When InNi₃Se₂Sn (space group R3̄m) is calculated with r²SCAN, the average interband contribution to Im(ε) in the 800–2500 nm range is 25. We ran r²SCAN on Cu₄GeZn₂ (space group Cmmm) and found that its V_zz(Zn) is -6.95 ×10²¹ V/m², its zinc electric field gradient (EFG) asymmetry parameter is 0.72, its absolute value of eQV_zz/h at the zinc nucleus is 20.5 MHz, its maximum zinc nuclear quadrupole resonance (NQR) frequency is 5.68 MHz, its V_zz(Ge) is 8.93 ×10²¹ V/m² and its germanium electric field gradient (EFG) asymmetry parameter is 0.87. We ran r²SCAN on Pd₄Sr₃Zn₄ (space group I4̄3m) and found that its atomic volume is 22 Å^3/atom. When ordered La₂Br₂.₅Cl₀.₅ (space group C2/m) is calculated with r²SCAN+rVV10, the volume-normalized absorption cross section of a small nanosphere in water (400–700 nm) is 36 μm²/μm³ and the volume-normalized absorption cross section of a small nanosphere in water (700–1350 nm) is 11 μm²/μm³. When Cl₅K₂Pu (space group Pnma) is calculated with r²SCAN+U, the formation energy from the elements is -2.4 eV/atom. We ran r²SCAN on NiIrB (space group Fdd2) and found that its saturation magnetization is 0.12 T and its DOS spin polarization at E_F is -30 %. We ran HSE on CrNpO₆Y (space group P3̄1c) and found that its theoretical direct band gap is 3.06 eV. We ran r²SCAN shifted to the HSE06 gap on CK₂N₄O₅ (space group P2₁/c) and found that its refractive index n (λ → ∞) is 1.69, its optical dielectric constant is 2.85, its real refractive index (589 nm) is 1.73, its birefringence in the long-wavelength limit is 0.318, its birefringence (λ = 589 nm) is 0.369 and its Abbe value is 21. When Bi₇Zr₁₀ (space group P3̄1m) is calculated with r²SCAN, the atomic volume is 24 Å^3/atom. When dysprosium aluminum borate (space group R32) is calculated with r²SCAN, the 2p-projected electron count per O site in the occupied bands is 5.0 and the mean energy of the filled oxygen 2p states measured from the valence band edge is -2.97 eV. When olivine-type GdGeNaO₄ is calculated with r²SCAN, the mean Bader effective charge Q_B of Na is 0.88 e, the mean Bader effective charge Q_B of Gd is 2.22 e, the mean Bader effective charge Q_B of Ge is 2.41 e and the mean Bader effective charge Q_B of O is -1.38 e. We ran r²SCAN on GeRh₂SiSr (space group I4mm) and found that its bulk modulus B is 91 GPa. We ran r²SCAN on InLa₂Pd₄Si₃ (space group P4̄m2) and found that its lanthanum 5d density of states at the Fermi energy per eV per lanthanum atom is 0.81, its lanthanum 4f density of states at the Fermi energy per eV per lanthanum atom is 0.079, its palladium 4d density of states at the Fermi energy per eV per palladium atom is 0.28, its indium 5s density of states at the Fermi energy per eV per indium atom is 0.042, its indium 5p density of states at the Fermi energy per eV per indium atom is 0.50 and its silicon 3p density of states at the Fermi energy per eV per silicon atom is 0.52. We ran r²SCAN on Al₂Pd₃Zn₃ (space group P6̄2m) and found that its interband part of Im ε(ω) at a photon energy of 0.5 eV is 34, its interband part of Im ε(ω) at a photon energy of 0.75 eV is 33, its interband part of Im ε(ω) at a photon energy of 1 eV is 23, its interband part of Im ε(ω) at a photon energy of 1.25 eV is 25, its interband part of Im ε(ω) at a photon energy of 1.5 eV is 27 and its interband part of Im ε(ω) at a photon energy of 2 eV is 17. We ran r²SCAN on BrNa₆O₅P (space group F4̄3m) and found that its atomic volume is 16 Å^3/atom. When Br₂O₂Pb₃ (space group Pnma) is calculated with r²SCAN+rVV10, the theoretical lowest direct bandgap including spin-orbit interaction is 2.48 eV. We ran r²SCAN on Cu₆Ga₆Sn (space group Immm) and found that its V_zz(Sn) is -2.22 ×10²¹ V/m² and its tin electric field gradient (EFG) asymmetry parameter is 0.66. We ran r²SCAN on Rb2K2IrO4 (space group C2/m) and found that its largest sphere-integrated spin magnetisation is 1.17 μB. When Y6FeSi2S14 (space group P3) is calculated with r²SCAN, the 4d-projected electron count per Y site in the occupied bands is 1.7, the 3d-projected electron count per Fe site in the occupied bands is 6.3, the mean energy of the filled iron 3d states measured from the valence band edge is -3.11 eV, the 3p-projected electron count per Si site in the occupied bands is 2.2, the 3p-projected electron count per S site in the occupied bands is 4.7 and the mean energy of the filled sulfur 3p states measured from the valence band edge is -3.33 eV. When FeLaMgNiO₆ (space group Pc) is calculated with r²SCAN+U, the 3d-projected electron count per Fe site in the occupied bands is 5.6, the occupied Fe 3d band center relative to the Fermi level is -6.17 eV, the 2p-projected electron count per O site in the occupied bands is 5.0 and the occupied O 2p band center relative to the Fermi level is -2.97 eV. When CdF₆NiTl₂ (space group Fm3̄m) is calculated with HSE, the theoretical direct band gap is 4.67 eV and the theoretical E_g (with SOC) is 4.55 eV. We ran r²SCAN on AsB₂Mn₅ (space group I4/mcm) and found that its saturation magnetization is 1.52 T and its DOS spin polarization at E_F is 30 %. We ran r²SCAN+rVV10 on BaFSbSe₂ (space group P1̄) and found that its formation energy from the elements is -1.9 eV/atom. When aluminum fluoride (space group Cmmm) is calculated with r²SCAN, the Bader volume averaged over Al sites is 3.0 Å3 and the Bader volume averaged over F sites is 14.2 Å3.